Calculated properties

1. 4H-SiC [P63mc], C on Si's site next to N on C's site, 4H polytype, charge 0, Cs symmetry, local vibrational mode: the 2nd highest of 3, mostly of atoms other than the defect's C and N, in a phonon gap: PBEsol at r2SCAN's lattice (remark: its lab check passed, but had no case like this) harmonic wavenumber 698 cm-1
2. tungstenite (tungsten disulfide) [P6$_{3}$/mmc], nearest-neighbor C$_{S}$–C$_{S}$ pair, 2H polytype, at the measured lattice, charge -2, D3h symmetry, local vibrational mode: the 2nd highest of 5, shared by the defect's C and C, 2-fold degenerate: DFT (r2SCAN) isotope shift of the harmonic wavenumber (¹³C in place of ¹²C at both of the defect's C) -28.2 cm-1
3. wet-chemical oxidation of the Si-Ge bond in SiGe (Si(GeH$_{3}$)$_{3}$-GeH$_{3}$ cluster) by F⁻-containing aqueous H$_{2}$O$_{2}$, nonconcerted oxidation, 3 additional explicit H₂O, 1 M preformed etchant complex: PBE0-D3(BJ)/SMD//B3LYP-D4 (remark: this method missed its lab check) Gibbs energy of the reactant complex relative to the separated reactants (25 °C) 22.1 kJ/mol, Gibbs energy of the first transition state relative to the separated reactants (Si-O forms and 2 H transfers, 25 °C) 88.3 kJ/mol, Gibbs energy of the intermediate relative to the separated reactants (adduct, 25 °C) 80.6 kJ/mol, Gibbs energy of the second transition state relative to the separated reactants (Ge-O forms, Si-Ge breaks, O-O breaks and H transfer, 25 °C) 107.6 kJ/mol, Gibbs energy of the product complex relative to the separated reactants (25 °C) -364.7 kJ/mol
4. F adatom on Al-terminated NiAl(100): optB88-vdW//rev-vdW-DF2 (remark: the same calculation in rev-vdW-DF2 missed its lab check on binding energies) harmonic free energy of adsorption at 10 Pa (200 °C) -5.07 eV, harmonic free energy of adsorption at 10 Pa (300 °C) -4.87 eV, harmonic free energy of adsorption at 10 Pa (400 °C) -4.67 eV
5. monoclinic HfO2 [P21/c], Ta on Hf's site next to interstitial N, charge +1, spin 1/2, about C1 symmetry, nucleus: Ta with 7 O at 2.00 to 2.27 Å and 1 N at 2.10 Å, part of the defect, 2.1 Å from the atom with the most spin: r2SCAN on HSE06 geometries (remark: this charge is never the stable one) net spin on the atom (in its Voronoi cell) -0.020 electrons
6. cubic gallium monophosphide, Tc-for-Ga substitution, minimum-energy configuration at every charge state: hybrid DFT (HSE06) (remark: not checked against measurements) isotropic principal value of the elastic dipole (positive if it expands the crystal) (charge 0) -1.5 eV
7. zincblende gallium arsenide [F-43m], nearest-neighbor Ga$_{As}$–Ga$_{As}$ pair, charge 0, spin 1, about Cs symmetry, nucleus: As with 4 Ga at 2.45 to 2.47 Å, 3.98 Å from the atom with the most spin: PBEsol on HSE06 geometries (remark: the ground state is unsure; not a gapped ground state in this method) quadrupole coupling eQVzz/h of ⁷⁵As -7.61 MHz, net spin on the atom (in its Voronoi cell) 0.051 electrons
8. amorphous Ga-Zn oxide (Ga:Zn = 5:1), O atom (bonded to 2 Ga and 2 Zn; 2.82 Å from the defect) at interstitial H (charge -1; as a hydroxyl; nearest metals Ga at 2.4 Å, Zn at 2.5 Å, Zn at 2.5 Å, Ga at 2.6 Å and Ga at 2.7 Å): DFT (r2SCAN) (remark: such values missed their lab check; a learned potential made the glass; metals trap two of the electrons; includes a lasting rearrangement of the glass; the sign means little, as η is near 1) quadrupole coupling C_Q of ¹⁷O 3.02 MHz, field-gradient asymmetry η 0.99
9. Si(100)-(2×1):F with one F per dimer atom, etch step (*Si)2(*SiF)SiF + Cl2(g) → (*Si)2SiClF + *SiClF (Cl2 breaking the Si-Si dimer bond), 1.18 nm² supercell: rev-vdW-DF2//r2SCAN+rVV10 (remark: not checked against measurements; the molecule's second half may instead land elsewhere or escape) reaction energy (from the separated reactants to the product) -3.41 eV
10. β-silicon nitride, Hg$_{Si}$ defect, charge -3, spin 1/2, about Cs symmetry, nucleus: Hg with 3 N at 2.21 to 2.42 Å, part of the defect and with the most spin: hybrid DFT (HSE06) (remark: this charge is never the stable one; the isotropic part lacks core polarization) principal ¹⁹⁹Hg hyperfine value (smallest in size) 20013 MHz, principal ¹⁹⁹Hg hyperfine value (middle in size) 20030 MHz, principal ¹⁹⁹Hg hyperfine value (largest in size) 20414 MHz
11. hydrogenated amorphous silicon-carbon alloy (a-SiC:H) with 42 at.% H (model composition Si$_{40}$C$_{44}$H$_{60}$), reaction Si-H + HBr → Si-Br + H2 of one molecule with one Si-H bond, attacked Si[1H, 1C, 2Si] on a typical 1.48 Å bond, leaving H[1Si]: r2SCAN+rVV10 (remark: this method missed its lab check on reaction energies; the glass is a bond-switching model; includes a lasting rearrangement of the glass) reaction energy (from the free gas and the empty glass, with the by-product removed to the gas, negative if favourable) 0.02 eV
12. the gas-phase protolysis SiH(CH3)2(N(CH3)2) + H2 → SiH2(CH3)(N(CH3)2) + CH4: PW6B95-D3(BJ)//ωB97X-D3(BJ) (remark: the same calculation in ωB97M-V missed its lab check on activation energies) activation enthalpy at 298 K (from separated reactants, singlet path) 262.5 kJ/mol
13. titanium diboride [P6/mmm], indium impurity atoms dissolved, element-rich limits at μ$_{i}$ = μ$_{i}$(pure element) or where a vacancy formation energy reaches zero, other compounds neglected: DFT (r2SCAN) (remark: this method missed its lab check; may not be converged with the cell's size; this route is in doubt) equilibrium activation energy of diffusion by Ti vacancies, from its most stable site (Ti-rich) 10.66 eV, equilibrium activation energy of diffusion by Ti vacancies, from its most stable site (B-rich) 7.29 eV
14. gaseous PtO(OH), name: hydroxooxoplatinum: binary-encounter-Bethe (BEB) theory on G0W0 levels//ωB97X-D3(BJ) (remark: not checked against measurements) peak total electron-impact ionization cross section 9.43 Å², electron energy at the peak of the ionization cross section 86 eV
15. isolated Ni adatom on Cu(110): transition-state theory on PBEsol with r2SCAN+rVV10's prefactor (remark: the same calculation in r2SCAN+rVV10 missed its lab check on barriers) rate per path of hopping in the easiest direction (25 °C) 1.3e+06 s⁻¹, rate per path of hopping in the easiest direction (100 °C) 2.4e+07 s⁻¹, rate per path of hopping in the easiest direction (250 °C) 6.7e+08 s⁻¹, rate per path of hopping in the easiest direction (400 °C) 4.3e+09 s⁻¹
16. (10-14) FeCl$_{2}$, reaction Fe(CH3)* + Cl* → Fe vacancy + FeCl(CH3)(g) at a top Fe atom (originally bonded to 5 Cl), surface unit cell of 1.50 nm²: rev-vdW-DF2//r2SCAN+rVV10 (remark: not checked against measurements; includes a rearrangement of the surface; its electronic state is in doubt; the vacancy's form may be peculiar to r2SCAN+rVV10) desorption energy of the etch product 1.10 eV
17. Mg diffusion along the Σ9 (221)[1-10] symmetric tilt grain boundary in fcc Rh: DFT-PBEsol (remark: the same calculation in r2SCAN missed its lab check) migration barrier of the pair of substitutional Mg and a vacancy on Rh sites (along [1-10]) 1.65 eV, migration barrier of the pair of substitutional Mg and a vacancy on Rh sites (along [11-4]) 2.19 eV, migration barrier of the Mg interstitial or interstitialcy (along [1-10]) 0.61 eV, migration barrier of the Mg interstitial or interstitialcy (along [11-4]) 1.44 eV
18. heavily Mn-doped Si$_{3}$Ge (P-4m2) with 6.25% substitution on the Ge sublattice (7.5×10²⁰ cm⁻³), ordered alloy supercell, periodic charge-neutral doping, pristine r2SCAN lattice constants, SOC not included: DFT (r2SCAN) (remark: not checked against measurements; the valence band edge is ill-defined) mean energy of the minority-spin Mn d level in the conduction band (above the valence band edge) 1.41 eV, bottom of the minority-spin Mn d level in the conduction band (above the valence band edge) 0.61 eV, top of the minority-spin Mn d level in the conduction band (above the valence band edge) 2.44 eV, filling of the minority-spin Mn d level in the conduction band 0.0 %, share on Mn of the minority-spin Mn d level in the conduction band 47 %
19. BaTiO$_{3}$ (perovskite, 8 f.u. cell, 2 Ca in place of Ba, 2 Zr in place of Ti), space group Cm, single quasi-random configuration, relaxed stress-free cell: DFT-PBEsol (remark: not checked against measurements; its symmetry isn't settled; a negative frequency is imaginary) lowest zone-center optical phonon (40-atom cell, no LO-TO splitting) -16 cm-1, highest zone-center optical phonon (40-atom cell, no LO-TO splitting) 821 cm-1
20. gaseous TiH2F2, name: difluorodihydridotitanium: binary-encounter-Bethe (BEB) theory on G0W0 levels//ωB97X-D3(BJ) (remark: not checked against measurements) electron-impact ionization rate coefficient (Maxwellian electrons, kT = 2 eV) 6.4e-17 m³/s, electron-impact ionization rate coefficient (Maxwellian electrons, kT = 3 eV) 7.2e-16 m³/s, electron-impact ionization rate coefficient (Maxwellian electrons, kT = 5 eV) 6e-15 m³/s, electron-impact ionization rate coefficient (Maxwellian electrons, kT = 10 eV) 3.7e-14 m³/s
21. gas-phase ligand exchange between WHF$_{5}$ and AlH$_{3}$ to form WH$_{2}$F$_{4}$ and AlH$_{2}$F: ωB97X-D3(BJ) reaction entropy at 298 K and 1 bar 4.5 J/(mol K), zero-point contribution to the reaction enthalpy 7.7 kJ/mol
22. beta-Ga2O3 [C2/m], Li on Ga's site next to N on O's site, charge +3, at a 4-fold site of Ga and a 3-fold site of O, C1 symmetry, local vibrational mode: the 2nd highest of 3, mainly a stretch of O-N: DFT (r2SCAN) (remark: its lab check passed, but had no case like this) isotope shift of the harmonic wavenumber (¹⁵N in place of ¹⁴N at the defect's N) -26.2 cm-1, isotope shift of the harmonic wavenumber (¹⁸O in place of ¹⁶O at an O 1.26 Å from the defect's N) -26.3 cm-1
23. the second intermediate in the aqueous cleavage of the Si-O bond of Si(OH)3-OH by H3PO4, 6 further explicit waters, etchant at 1 mol/L, associative path; at this point: adduct: ωB97M-V/SMD//B3LYP-D4 Si-O Wiberg bond order (bond to the leaving group) 0.40, intrinsic atomic orbital charge on the central Si 1.88 e, intrinsic atomic orbital charge on the leaving O -0.71 e
24. HZO [Pc], nearest-neighbor Ti$_{Hf}$–La$_{Zr}$ pair, ordered phase of the alloy, minimum-energy defect configuration at each q: hybrid DFT (HSE06) (remark: the supercell may bias an open shell's anisotropy; its two charges lie on unlike sites or axes; not checked against measurements) transition level above the valence band top at a hydrostatic volume change of -1.5% (-1/-2) 3.980 eV, transition level above the valence band top at a hydrostatic volume change of +1.5% (-1/-2) 3.852 eV, transition level above the valence band top at -2% biaxial strain in the (001) plane (-1/-2) 3.997 eV, transition level above the valence band top at +2% biaxial strain in the (001) plane (-1/-2) 3.894 eV, transition level above the valence band top at -1% strain under uniaxial stress along [100] (-1/-2) 3.904 eV, transition level above the valence band top at +1% strain under uniaxial stress along [100] (-1/-2) 3.918 eV